Relaxed structures from a DFT study of Ag substituting for Al at the (211) twin boundary in θ-CuAl2

They can include metastable forms and reference structures, such as a clean host or a free molecule. Learned potentials proposed many of the starting structures, and made any amorphous part.

A periodic cell (AgAl95Cu48), relaxed in r2SCAN with the first 24 atoms held:
144
Lattice="6.8402 -4.8015 0 1.689 9.603 0 0 0 28.1067" pbc="T T T"
Cu 1.464 2.077 0.713
Cu 2.308 6.878 0.713
Al 4.456 -0.753 1.02
Al 5.3 4.048 1.02
Al 5.98 -3.622 1.318
Al 6.825 1.18 1.318
Al 1.536 -0.371 1.495
Al 2.381 4.43 1.495
Al 3.8 1.877 1.702
Al 4.644 6.678 1.702
Cu 6.787 -1.255 1.821
Cu 7.631 3.546 1.821
Cu 1.587 2.341 26.371
Cu 2.431 7.142 26.371
Al 5.429 0.671 26.752
Al 6.273 5.473 26.752
Al 0.71 0.084 27.033
Al 1.554 4.885 27.033
Al 2.979 -1.721 27.088
Al 3.823 3.08 27.088
Al 6.177 -1.979 27.387
Al 7.022 2.823 27.387
Cu 3.087 0.707 27.653
Cu 3.932 5.509 27.653
Cu 5.322 0.287 3.057
Cu 6.166 5.088 3.057
Al 1.45 2.042 3.263
Al 2.295 6.847 3.263
Al 5.308 -2.199 3.708
Al 2.999 -0.588 3.674
Al 6.152 2.603 3.705
Al 3.843 4.214 3.677
Al 7.631 -0.102 4.009
Al 8.474 4.701 4.009
Cu 3.8 1.742 4.241
Cu 4.644 6.545 4.24
Cu 2.286 3.194 5.402
Cu 3.13 7.998 5.401
Al 5.288 0.197 5.612
Al 6.134 5.003 5.609
Al 6.788 -2.457 5.933
Al 7.63 2.345 5.928
Al 2.302 0.726 6.058
Al 3.142 5.532 6.056
Al 3.796 -1.921 6.351
Al 4.641 2.885 6.355
Cu 7.632 -0.134 6.561
Cu 8.476 4.669 6.562
Cu 5.286 -3.471 7.731
Cu 6.131 1.335 7.729
Al 2.276 3.116 7.958
Al 3.126 7.92 7.957
Al 3.788 0.47 8.292
Al 6.958 3.659 8.35
Al 4.622 5.273 8.29
Al 6.112 -1.141 8.351
Al 0.796 0.981 8.695
Al 1.639 5.79 8.692
Cu 3.775 -2.007 8.898
Cu 4.619 2.809 8.899
Cu 2.291 -0.553 10.098
Cu 3.122 4.25 10.105
Al 5.279 -3.538 10.264
Al 6.117 1.282 10.261
Al 0.793 3.366 10.538
Al 1.624 8.176 10.545
Al 3.154 1.772 10.721
Al 3.98 6.574 10.733
Al 4.625 -0.847 11.012
Al 5.449 3.965 11.045
Cu 0.79 0.886 11.258
Cu 1.61 5.698 11.251
Cu 6.107 -2.373 12.317
Cu 6.932 2.446 12.329
Al 2.261 -0.701 12.679
Al 3.11 4.177 12.7
Al 6.953 -0.108 12.943
Al 7.831 4.705 12.972
Al 5.533 6.519 12.978
Ag 4.508 1.799 13.099
Al 1.52 1.981 13.344
Al 2.329 6.773 13.337
Cu 4.585 -0.775 13.592
Cu 5.479 4.173 13.629
Cu 6.252 -2.04 14.774
Cu 7.103 2.783 14.77
Al 3.247 0.724 15.096
Al 4.078 5.595 15.082
Al 1.701 3.659 15.403
Al 2.602 8.44 15.371
Al 6.154 0.426 15.499
Al 7.027 5.21 15.556
Al 3.907 -1.877 15.778
Al 4.758 2.968 15.776
Cu 0.929 1.278 15.874
Cu 1.751 6.093 15.895
Cu 2.383 -0.271 17.14
Cu 3.224 4.542 17.123
Al 6.264 -2.02 17.328
Al 7.093 2.781 17.328
Al 4.722 0.6 17.716
Al 5.552 5.406 17.741
Al 2.408 2.213 17.76
Al 3.241 7.021 17.771
Al 0.075 0.115 18.068
Al 0.914 4.92 18.071
Cu 3.913 -1.728 18.311
Cu 4.748 3.074 18.306
Cu 5.424 -3.185 19.471
Cu 6.261 1.616 19.466
Al 2.412 -0.194 19.682
Al 3.251 4.607 19.676
Al 0.923 2.461 19.991
Al 1.761 7.264 19.998
Al 5.404 -0.718 20.124
Al 6.244 4.084 20.122
Al 3.906 1.928 20.417
Al 4.75 6.721 20.415
Cu 0.068 0.136 20.629
Cu 0.912 4.938 20.628
Cu 2.41 3.465 21.797
Cu 3.257 8.265 21.795
Al 5.418 -3.121 22.026
Al 6.261 1.686 22.024
Al 3.911 -0.481 22.363
Al 1.582 1.137 22.414
Al 4.758 4.319 22.358
Al 2.425 5.939 22.413
Al 6.905 -0.986 22.759
Al 7.752 3.815 22.762
Cu 3.918 1.989 22.966
Cu 4.764 6.789 22.963
Cu 5.406 0.546 24.171
Cu 6.249 5.346 24.171
Al 2.417 3.509 24.328
Al 3.262 8.31 24.328
Al 6.899 -3.387 24.605
Al 7.744 1.416 24.607
Al 4.528 -1.784 24.819
Al 5.374 3.019 24.819
Al 3.075 0.81 25.088
Al 3.918 5.613 25.088
Cu 6.908 -0.906 25.311
Cu 7.753 3.897 25.313

A periodic cell (AgAl95Cu48), relaxed in r2SCAN with the first 24 atoms held:
144
Lattice="6.8402 -4.8015 0 1.689 9.603 0 0 0 28.1067" pbc="T T T"
Cu 1.464 2.077 0.713
Cu 2.308 6.878 0.713
Al 4.456 -0.753 1.02
Al 5.3 4.048 1.02
Al 5.98 -3.622 1.318
Al 6.825 1.18 1.318
Al 1.536 -0.371 1.495
Al 2.381 4.43 1.495
Al 3.8 1.877 1.702
Al 4.644 6.678 1.702
Cu 6.787 -1.255 1.821
Cu 7.631 3.546 1.821
Cu 1.587 2.341 26.371
Cu 2.431 7.142 26.371
Al 5.429 0.671 26.752
Al 6.273 5.473 26.752
Al 0.71 0.084 27.033
Al 1.554 4.885 27.033
Al 2.979 -1.721 27.088
Al 3.823 3.08 27.088
Al 6.177 -1.979 27.387
Al 7.022 2.823 27.387
Cu 3.087 0.707 27.653
Cu 3.932 5.509 27.653
Cu 5.324 0.292 3.059
Cu 6.17 5.093 3.056
Al 1.456 2.052 3.265
Al 2.3 6.854 3.265
Al 5.312 -2.194 3.712
Al 3.002 -0.576 3.674
Al 6.154 2.609 3.708
Al 3.847 4.223 3.675
Al 7.634 -0.095 4.008
Al 8.479 4.711 4.007
Cu 3.803 1.749 4.247
Cu 4.649 6.556 4.237
Cu 2.294 3.208 5.407
Cu 3.141 8.016 5.403
Al 5.297 0.209 5.614
Al 6.145 5.021 5.61
Al 6.802 -2.444 5.937
Al 7.639 2.36 5.929
Al 2.322 0.742 6.089
Al 3.151 5.547 6.052
Al 3.81 -1.907 6.348
Al 4.654 2.897 6.35
Cu 7.64 -0.118 6.562
Cu 8.488 4.685 6.561
Cu 5.305 -3.449 7.73
Cu 6.14 1.346 7.73
Al 3.145 7.929 7.948
Al 2.302 3.136 7.962
Al 6.976 3.678 8.345
Al 4.645 5.308 8.274
Al 6.133 -1.124 8.358
Al 3.789 0.513 8.355
Al 0.813 0.985 8.703
Al 1.651 5.802 8.69
Cu 3.798 -1.981 8.892
Cu 4.658 2.859 8.871
Cu 2.266 -0.597 10.101
Cu 3.163 4.308 10.074
Al 5.283 -3.513 10.262
Al 6.136 1.299 10.255
Al 0.851 3.35 10.549
Al 1.637 8.164 10.541
Al 4.034 6.578 10.77
Ag 3.282 1.762 10.946
Al 4.622 -0.833 11.018
Al 5.469 3.98 11.034
Cu 0.748 0.852 11.249
Cu 1.635 5.69 11.254
Cu 6.12 -2.346 12.305
Cu 6.972 2.45 12.312
Al 2.271 -0.694 12.689
Al 3.127 4.122 12.69
Al 7.021 -0.11 12.996
Al 7.855 4.702 13.007
Al 5.58 6.516 13.043
Al 4.808 1.728 13.186
Al 1.532 1.955 13.307
Al 2.375 6.755 13.333
Cu 4.622 -0.72 13.592
Cu 5.475 4.101 13.609
Cu 6.238 -2.107 14.76
Cu 7.069 2.686 14.763
Al 3.234 0.723 15.076
Al 4.087 5.545 15.076
Al 1.73 3.6 15.35
Al 2.563 8.393 15.378
Al 6.17 0.333 15.559
Al 7.005 5.151 15.557
Al 3.906 -1.893 15.762
Al 4.74 2.912 15.773
Cu 0.911 1.229 15.868
Cu 1.754 6.033 15.88
Cu 2.374 -0.309 17.116
Cu 3.215 4.492 17.111
Al 6.247 -2.069 17.32
Al 7.09 2.733 17.319
Al 4.699 0.56 17.735
Al 5.541 5.366 17.74
Al 2.38 2.177 17.756
Al 3.23 6.976 17.766
Al 0.062 0.074 18.068
Al 0.906 4.875 18.069
Cu 3.895 -1.767 18.303
Cu 4.739 3.034 18.298
Cu 5.41 -3.219 19.467
Cu 6.252 1.583 19.465
Al 2.4 -0.225 19.669
Al 3.244 4.576 19.666
Al 0.908 2.432 19.991
Al 1.752 7.235 19.99
Al 5.395 -0.754 20.119
Al 6.236 4.051 20.119
Al 3.895 1.893 20.413
Al 4.739 6.691 20.412
Cu 0.06 0.106 20.623
Cu 0.904 4.91 20.623
Cu 2.405 3.44 21.789
Cu 3.25 8.24 21.791
Al 5.413 -3.141 22.02
Al 6.256 1.664 22.02
Al 3.907 -0.5 22.357
Al 1.574 1.113 22.409
Al 4.753 4.3 22.358
Al 2.419 5.915 22.409
Al 6.899 -1.005 22.758
Al 7.744 3.796 22.76
Cu 3.912 1.97 22.962
Cu 4.757 6.771 22.96
Cu 5.402 0.533 24.169
Cu 6.246 5.335 24.17
Al 2.415 3.501 24.323
Al 3.259 8.3 24.323
Al 6.896 -3.394 24.605
Al 7.742 1.407 24.605
Al 4.524 -1.794 24.817
Al 5.371 3.007 24.816
Al 3.07 0.801 25.089
Al 3.916 5.604 25.09
Cu 6.907 -0.912 25.311
Cu 7.752 3.89 25.311

A periodic cell (AgAl95Cu48), relaxed in r2SCAN with the first 24 atoms held:
144
Lattice="6.8402 -4.8015 0 1.689 9.603 0 0 0 28.1067" pbc="T T T"
Cu 1.464 2.077 0.713
Cu 2.308 6.878 0.713
Al 4.456 -0.753 1.02
Al 5.3 4.048 1.02
Al 5.98 -3.622 1.318
Al 6.825 1.18 1.318
Al 1.536 -0.371 1.495
Al 2.381 4.43 1.495
Al 3.8 1.877 1.702
Al 4.644 6.678 1.702
Cu 6.787 -1.255 1.821
Cu 7.631 3.546 1.821
Cu 1.587 2.341 26.371
Cu 2.431 7.142 26.371
Al 5.429 0.671 26.752
Al 6.273 5.473 26.752
Al 0.71 0.084 27.033
Al 1.554 4.885 27.033
Al 2.979 -1.721 27.088
Al 3.823 3.08 27.088
Al 6.177 -1.979 27.387
Al 7.022 2.823 27.387
Cu 3.087 0.707 27.653
Cu 3.932 5.509 27.653
Cu 5.327 0.286 3.057
Cu 6.171 5.088 3.057
Al 1.455 2.042 3.262
Al 2.299 6.846 3.263
Al 5.312 -2.2 3.708
Al 3.004 -0.59 3.674
Al 6.158 2.603 3.708
Al 3.85 4.213 3.673
Al 7.638 -0.103 4.007
Al 8.482 4.698 4.007
Cu 3.807 1.74 4.237
Cu 4.65 6.542 4.24
Cu 2.298 3.192 5.4
Cu 3.142 7.994 5.403
Al 5.3 0.199 5.609
Al 6.145 4.999 5.61
Al 6.8 -2.461 5.925
Al 7.644 2.341 5.926
Al 2.314 0.725 6.058
Al 3.157 5.525 6.058
Al 3.811 -1.921 6.349
Al 4.655 2.878 6.35
Cu 7.645 -0.138 6.555
Cu 8.492 4.666 6.558
Cu 5.306 -3.47 7.725
Cu 6.151 1.328 7.725
Al 2.299 3.109 7.95
Al 3.142 7.913 7.956
Al 3.803 0.468 8.285
Al 6.98 3.655 8.344
Al 4.65 5.268 8.284
Al 6.138 -1.147 8.353
Al 0.814 0.978 8.691
Al 1.661 5.775 8.685
Cu 3.798 -2.002 8.893
Cu 4.643 2.794 8.896
Cu 2.316 -0.558 10.101
Cu 3.152 4.236 10.089
Al 5.297 -3.527 10.26
Al 6.146 1.26 10.254
Al 1.669 8.165 10.529
Al 0.817 3.363 10.551
Al 4.03 6.564 10.741
Al 3.189 1.767 10.765
Al 4.646 -0.839 11.023
Al 5.488 3.958 11.003
Cu 0.804 0.886 11.241
Cu 1.66 5.681 11.242
Cu 6.115 -2.38 12.321
Cu 6.985 2.426 12.287
Al 2.284 -0.694 12.672
Al 3.141 4.098 12.672
Al 7.003 -0.112 12.961
Al 4.75 1.697 13.027
Al 7.864 4.686 12.962
Al 5.554 6.497 13.029
Al 1.525 1.963 13.32
Al 2.413 6.739 13.325
Cu 5.504 4.079 13.534
Cu 4.621 -0.743 13.589
Cu 7.174 2.739 14.706
Cu 6.262 -2.06 14.776
Al 3.203 0.684 15.029
Al 4.122 5.46 15.089
Al 1.786 3.61 15.361
Al 2.595 8.421 15.358
Al 6.181 0.394 15.527
Al 7.02 5.157 15.534
Ag 4.692 2.781 15.713
Al 3.899 -1.918 15.758
Cu 0.916 1.262 15.893
Cu 1.779 6.05 15.873
Cu 2.377 -0.292 17.118
Cu 3.199 4.54 17.174
Al 6.245 -2.031 17.323
Al 7.05 2.753 17.289
Al 4.702 0.602 17.746
Al 5.543 5.377 17.734
Al 2.392 2.205 17.779
Al 3.23 7.004 17.766
Al 0.05 0.082 18.058
Al 0.901 4.915 18.076
Cu 3.899 -1.741 18.297
Cu 4.717 3.076 18.372
Cu 5.408 -3.194 19.459
Cu 6.254 1.611 19.475
Al 2.396 -0.207 19.67
Al 3.232 4.612 19.699
Al 0.901 2.459 19.993
Al 1.751 7.255 19.993
Al 5.39 -0.729 20.12
Al 6.236 4.077 20.128
Al 3.883 1.906 20.425
Al 4.74 6.723 20.416
Cu 0.056 0.127 20.616
Cu 0.894 4.932 20.638
Cu 2.395 3.457 21.803
Cu 3.244 8.261 21.795
Al 5.408 -3.124 22.019
Al 6.252 1.68 22.029
Al 3.9 -0.485 22.359
Al 1.568 1.13 22.41
Al 4.746 4.317 22.366
Al 2.417 5.935 22.414
Al 6.894 -0.992 22.766
Al 7.74 3.814 22.759
Cu 3.908 1.985 22.966
Cu 4.755 6.788 22.966
Cu 5.397 0.543 24.171
Cu 6.246 5.347 24.17
Al 2.411 3.509 24.331
Al 3.257 8.312 24.327
Al 6.895 -3.388 24.608
Al 7.736 1.416 24.608
Al 4.523 -1.786 24.818
Al 5.368 3.018 24.819
Al 3.069 0.809 25.091
Al 3.916 5.609 25.089
Cu 6.904 -0.905 25.313
Cu 7.749 3.896 25.313

A slab (AgAl95Cu48), relaxed in r2SCAN with the first 24 atoms held:
144
Lattice="6.8402 -4.8015 0 1.689 9.603 0 0 0 39.64" pbc="T T F"
Cu 1.571 2.317 17.955
Cu 2.416 7.118 17.955
Al 5.417 0.649 18.338
Al 6.262 5.45 18.338
Al 0.703 0.057 18.611
Al 1.547 4.858 18.611
Al 2.96 -1.743 18.666
Al 3.805 3.059 18.666
Al 6.166 -2.003 18.966
Al 7.01 2.799 18.966
Cu 3.075 0.682 19.226
Cu 3.92 5.484 19.226
Cu 1.445 2.041 20.403
Cu 2.289 6.843 20.403
Al 4.431 -0.789 20.708
Al 5.276 4.013 20.708
Al 5.963 -3.666 20.989
Al 6.808 1.135 20.989
Al 1.511 -0.405 21.178
Al 2.356 4.396 21.178
Al 3.778 1.839 21.382
Al 4.623 6.64 21.382
Cu 6.763 -1.296 21.505
Cu 7.607 3.505 21.505
Cu 6.273 -1.975 6.477
Cu 7.118 2.826 6.476
Al 3.36 1.126 6.884
Al 4.205 5.928 6.883
Al 6.204 0.475 6.98
Al 7.049 5.276 6.981
Al 1.708 3.533 7.052
Al 2.552 8.334 7.052
Al 4.053 -1.526 7.244
Al 4.897 3.276 7.244
Cu 0.913 1.218 7.471
Cu 1.757 6.019 7.471
Cu 2.391 -0.26 8.719
Cu 3.235 4.542 8.719
Al 6.267 -2.083 8.967
Al 7.112 2.718 8.967
Al 4.766 0.567 9.299
Al 5.61 5.369 9.299
Al 2.397 2.201 9.423
Al 3.241 7.002 9.423
Al 0.069 0.073 9.653
Al 0.914 4.875 9.653
Cu 3.917 -1.748 9.846
Cu 4.761 3.053 9.846
Cu 5.396 -3.22 11.07
Cu 6.241 1.582 11.07
Al 2.409 -0.239 11.268
Al 3.254 4.563 11.268
Al 0.893 2.425 11.589
Al 1.737 7.226 11.589
Al 5.388 -0.748 11.685
Al 6.232 4.054 11.684
Al 3.904 1.903 11.991
Al 4.748 6.705 11.991
Cu 0.054 0.094 12.216
Cu 0.899 4.896 12.216
Cu 2.398 3.425 13.381
Cu 3.242 8.227 13.381
Al 5.399 -3.162 13.614
Al 6.244 1.639 13.615
Al 3.896 -0.516 13.93
Al 4.741 4.286 13.93
Al 1.565 1.102 13.998
Al 2.41 5.904 13.999
Al 6.888 -1.028 14.344
Al 7.733 3.774 14.344
Cu 3.903 1.955 14.551
Cu 4.748 6.757 14.551
Cu 5.387 0.509 15.748
Cu 6.232 5.31 15.748
Al 2.401 3.473 15.911
Al 3.246 8.275 15.912
Al 6.879 -3.413 16.192
Al 7.724 1.389 16.192
Al 4.513 -1.815 16.405
Al 5.358 2.986 16.404
Al 3.059 0.781 16.673
Al 3.904 5.582 16.672
Cu 6.894 -0.931 16.894
Cu 7.739 3.871 16.895
Cu 5.306 0.255 22.736
Cu 6.15 5.056 22.74
Al 1.433 2.01 22.947
Al 2.282 6.813 22.948
Al 5.289 -2.231 23.386
Al 2.982 -0.616 23.355
Al 6.13 2.57 23.386
Al 3.825 4.186 23.357
Al 7.614 -0.128 23.692
Al 8.458 4.67 23.692
Cu 3.782 1.71 23.922
Cu 4.628 6.514 23.925
Cu 2.274 3.169 25.082
Cu 3.117 7.974 25.084
Al 5.282 0.17 25.293
Al 6.125 4.974 25.292
Al 6.773 -2.48 25.617
Al 7.618 2.32 25.613
Al 2.284 0.703 25.737
Al 3.121 5.508 25.735
Al 3.787 -1.949 26.032
Al 4.628 2.846 26.028
Cu 7.619 -0.155 26.241
Cu 8.465 4.646 26.245
Cu 5.279 -3.495 27.423
Cu 6.126 1.314 27.419
Al 2.273 3.117 27.649
Al 3.131 7.929 27.649
Al 6.119 -1.159 28.045
Al 3.78 0.46 27.959
Al 6.95 3.642 28.045
Al 4.613 5.264 27.963
Al 0.788 0.979 28.38
Al 1.633 5.78 28.37
Cu 3.783 -2.008 28.572
Cu 4.615 2.792 28.565
Cu 2.298 -0.544 29.797
Cu 3.132 4.259 29.799
Al 5.295 -3.525 29.989
Al 6.127 1.283 29.996
Al 0.767 3.401 30.232
Al 1.61 8.213 30.209
Al 3.138 1.771 30.329
Al 3.987 6.575 30.329
Al 4.651 -0.883 30.678
Al 5.486 3.928 30.671
Cu 0.768 0.94 30.913
Cu 1.606 5.752 30.917
Cu 6.125 -2.389 32.16
Cu 6.975 2.427 32.175
Al 2.439 -0.282 32.389
Al 3.285 4.541 32.408
Al 7.818 4.737 32.614
Al 6.991 -0.088 32.659
Al 4.622 1.659 32.671
Al 5.434 6.49 32.653
Al 2.579 7.165 32.745
Ag 1.895 2.393 32.85
Cu 4.665 -0.769 33.164
Cu 5.506 4.044 33.162

A slab (AgAl95Cu48), relaxed in r2SCAN with the first 24 atoms held:
144
Lattice="6.8402 -4.8015 0 1.689 9.603 0 0 0 39.64" pbc="T T F"
Cu 1.571 2.317 17.955
Cu 2.416 7.118 17.955
Al 5.417 0.649 18.338
Al 6.262 5.45 18.338
Al 0.703 0.057 18.611
Al 1.547 4.858 18.611
Al 2.96 -1.743 18.666
Al 3.805 3.059 18.666
Al 6.166 -2.003 18.966
Al 7.01 2.799 18.966
Cu 3.075 0.682 19.226
Cu 3.92 5.484 19.226
Cu 1.445 2.041 20.403
Cu 2.289 6.843 20.403
Al 4.431 -0.789 20.708
Al 5.276 4.013 20.708
Al 5.963 -3.666 20.989
Al 6.808 1.135 20.989
Al 1.511 -0.405 21.178
Al 2.356 4.396 21.178
Al 3.778 1.839 21.382
Al 4.623 6.64 21.382
Cu 6.763 -1.296 21.505
Cu 7.607 3.505 21.505
Cu 6.273 -1.974 6.478
Cu 7.118 2.828 6.477
Al 3.361 1.128 6.884
Al 4.205 5.93 6.885
Al 6.204 0.476 6.981
Al 7.049 5.277 6.982
Al 1.708 3.535 7.053
Al 2.552 8.336 7.053
Al 4.053 -1.523 7.245
Al 4.897 3.278 7.245
Cu 0.913 1.22 7.472
Cu 1.757 6.021 7.472
Cu 2.391 -0.258 8.72
Cu 3.235 4.544 8.72
Al 6.267 -2.082 8.968
Al 7.111 2.72 8.968
Al 4.766 0.569 9.3
Al 5.61 5.37 9.3
Al 2.397 2.203 9.424
Al 3.241 7.004 9.424
Al 0.07 0.075 9.654
Al 0.914 4.877 9.654
Cu 3.917 -1.746 9.847
Cu 4.761 3.055 9.847
Cu 5.397 -3.218 11.071
Cu 6.241 1.583 11.071
Al 2.41 -0.237 11.269
Al 3.254 4.565 11.268
Al 0.893 2.426 11.59
Al 1.737 7.228 11.59
Al 5.388 -0.746 11.685
Al 6.232 4.055 11.685
Al 3.903 1.905 11.992
Al 4.748 6.706 11.991
Cu 0.054 0.096 12.216
Cu 0.898 4.897 12.217
Cu 2.397 3.427 13.382
Cu 3.242 8.228 13.382
Al 5.399 -3.161 13.615
Al 6.243 1.641 13.615
Al 3.896 -0.515 13.931
Al 4.74 4.287 13.93
Al 1.565 1.104 13.999
Al 2.41 5.905 13.999
Al 6.888 -1.026 14.344
Al 7.733 3.775 14.344
Cu 3.903 1.957 14.552
Cu 4.748 6.758 14.552
Cu 5.387 0.51 15.748
Cu 6.232 5.311 15.748
Al 2.401 3.474 15.912
Al 3.246 8.276 15.912
Al 6.879 -3.412 16.192
Al 7.723 1.389 16.192
Al 4.513 -1.814 16.405
Al 5.358 2.987 16.405
Al 3.059 0.781 16.673
Al 3.904 5.583 16.673
Cu 6.894 -0.93 16.895
Cu 7.739 3.871 16.895
Cu 5.305 0.254 22.738
Cu 6.15 5.055 22.739
Al 1.436 2.011 22.946
Al 2.281 6.811 22.947
Al 5.289 -2.233 23.384
Al 2.982 -0.617 23.354
Al 6.132 2.569 23.385
Al 3.826 4.186 23.354
Al 7.613 -0.13 23.691
Al 8.46 4.671 23.69
Cu 3.783 1.71 23.924
Cu 4.63 6.513 23.923
Cu 2.274 3.171 25.081
Cu 3.12 7.973 25.081
Al 5.279 0.172 25.293
Al 6.127 4.972 25.293
Al 6.773 -2.484 25.614
Al 7.624 2.319 25.616
Al 2.281 0.705 25.736
Al 3.126 5.506 25.735
Al 3.788 -1.959 26.034
Al 4.63 2.849 26.03
Cu 7.617 -0.157 26.24
Cu 8.467 4.645 26.242
Cu 5.283 -3.5 27.426
Cu 6.126 1.314 27.419
Al 2.285 3.122 27.641
Al 3.131 7.925 27.645
Al 6.105 -1.165 28.031
Al 3.785 0.454 27.953
Al 6.963 3.641 28.049
Al 4.621 5.265 27.964
Al 0.794 0.979 28.37
Al 1.638 5.784 28.354
Cu 3.779 -2.023 28.573
Cu 4.633 2.807 28.575
Cu 2.304 -0.543 29.788
Cu 3.13 4.269 29.779
Al 5.306 -3.529 30.008
Al 6.131 1.301 29.992
Al 0.77 3.432 30.187
Al 1.628 8.237 30.216
Al 3.183 1.76 30.307
Al 4 6.565 30.355
Al 4.663 -0.886 30.657
Al 5.451 3.948 30.741
Cu 0.818 0.978 30.928
Cu 1.603 5.782 30.872
Cu 6.189 -2.345 32.18
Cu 6.988 2.45 32.152
Al 2.462 -0.307 32.397
Al 7.041 -0.03 32.648
Al 7.857 4.757 32.611
Al 4.61 1.733 32.665
Al 1.863 2.443 32.684
Ag 3.242 4.632 32.652
Al 5.477 6.504 32.718
Al 2.571 7.165 32.768
Cu 4.713 -0.713 33.132
Cu 5.623 4.064 33.261

A slab (AgAl95Cu48), relaxed in r2SCAN with the first 24 atoms held:
144
Lattice="6.8402 -4.8015 0 1.689 9.603 0 0 0 39.64" pbc="T T F"
Cu 1.571 2.317 17.955
Cu 2.416 7.118 17.955
Al 5.417 0.649 18.338
Al 6.262 5.45 18.338
Al 0.703 0.057 18.611
Al 1.547 4.858 18.611
Al 2.96 -1.743 18.666
Al 3.805 3.059 18.666
Al 6.166 -2.003 18.966
Al 7.01 2.799 18.966
Cu 3.075 0.682 19.226
Cu 3.92 5.484 19.226
Cu 1.445 2.041 20.403
Cu 2.289 6.843 20.403
Al 4.431 -0.789 20.708
Al 5.276 4.013 20.708
Al 5.963 -3.666 20.989
Al 6.808 1.135 20.989
Al 1.511 -0.405 21.178
Al 2.356 4.396 21.178
Al 3.778 1.839 21.382
Al 4.623 6.64 21.382
Cu 6.763 -1.296 21.505
Cu 7.607 3.505 21.505
Cu 6.271 -1.974 6.477
Cu 7.115 2.827 6.477
Al 3.358 1.127 6.884
Al 4.204 5.929 6.885
Al 6.202 0.476 6.981
Al 7.047 5.277 6.982
Al 1.706 3.534 7.053
Al 2.549 8.336 7.054
Al 4.051 -1.524 7.245
Al 4.895 3.277 7.245
Cu 0.911 1.219 7.472
Cu 1.756 6.021 7.472
Cu 2.389 -0.258 8.72
Cu 3.233 4.543 8.72
Al 6.265 -2.082 8.968
Al 7.11 2.719 8.968
Al 4.765 0.568 9.3
Al 5.609 5.37 9.301
Al 2.395 2.202 9.424
Al 3.24 7.004 9.425
Al 0.068 0.074 9.654
Al 0.912 4.876 9.654
Cu 3.915 -1.747 9.847
Cu 4.76 3.054 9.847
Cu 5.395 -3.218 11.071
Cu 6.24 1.583 11.071
Al 2.408 -0.237 11.268
Al 3.253 4.564 11.269
Al 0.891 2.426 11.59
Al 1.736 7.227 11.59
Al 5.386 -0.747 11.685
Al 6.231 4.055 11.685
Al 3.902 1.905 11.992
Al 4.746 6.706 11.992
Cu 0.052 0.095 12.217
Cu 0.897 4.897 12.217
Cu 2.396 3.427 13.382
Cu 3.241 8.228 13.382
Al 5.398 -3.161 13.615
Al 6.242 1.64 13.615
Al 3.895 -0.515 13.931
Al 4.739 4.287 13.93
Al 1.565 1.103 13.998
Al 2.409 5.905 13.999
Al 6.887 -1.028 14.344
Al 7.732 3.774 14.345
Cu 3.902 1.956 14.552
Cu 4.747 6.758 14.552
Cu 5.386 0.509 15.748
Cu 6.231 5.311 15.748
Al 2.401 3.474 15.912
Al 3.245 8.276 15.912
Al 6.879 -3.412 16.192
Al 7.722 1.389 16.193
Al 4.513 -1.815 16.405
Al 5.357 2.987 16.405
Al 3.059 0.781 16.673
Al 3.903 5.582 16.672
Cu 6.894 -0.931 16.895
Cu 7.739 3.871 16.896
Cu 5.306 0.255 22.738
Cu 6.151 5.056 22.74
Al 1.436 2.012 22.946
Al 2.281 6.814 22.946
Al 5.29 -2.232 23.384
Al 2.983 -0.617 23.355
Al 6.133 2.57 23.384
Al 3.826 4.185 23.354
Al 7.616 -0.13 23.691
Al 8.459 4.672 23.689
Cu 3.783 1.711 23.923
Cu 4.629 6.512 23.924
Cu 2.276 3.171 25.081
Cu 3.116 7.974 25.077
Al 5.284 0.176 25.292
Al 6.122 4.973 25.293
Al 6.777 -2.476 25.616
Al 7.62 2.321 25.614
Al 2.283 0.705 25.736
Al 3.125 5.507 25.737
Al 3.782 -1.948 26.027
Al 4.625 2.85 26.035
Cu 7.622 -0.154 26.241
Cu 8.465 4.646 26.245
Cu 5.275 -3.487 27.41
Cu 6.124 1.318 27.418
Al 2.281 3.136 27.647
Al 3.124 7.931 27.648
Al 6.113 -1.155 28.038
Al 3.779 0.467 27.953
Al 6.958 3.645 28.046
Al 4.618 5.269 27.967
Al 0.79 0.995 28.351
Al 1.634 5.792 28.373
Cu 3.775 -2.003 28.567
Cu 4.616 2.797 28.588
Cu 2.296 -0.514 29.791
Cu 3.134 4.279 29.804
Al 5.291 -3.503 29.983
Al 6.155 1.304 29.975
Al 0.76 3.458 30.221
Al 1.609 8.246 30.227
Al 3.127 1.791 30.325
Al 3.976 6.596 30.323
Al 4.651 -0.855 30.656
Al 5.501 3.948 30.674
Cu 0.771 0.998 30.888
Cu 1.618 5.769 30.947
Cu 6.133 -2.328 32.173
Cu 6.978 2.502 32.17
Al 2.399 -0.269 32.4
Al 3.317 4.543 32.41
Al 6.796 0.067 32.576
Al 5.404 6.579 32.644
Al 7.91 4.785 32.651
Ag 4.372 1.821 32.807
Al 1.697 2.415 32.764
Al 2.568 7.16 32.77
Cu 4.599 -0.77 33.175
Cu 5.595 4.205 33.158
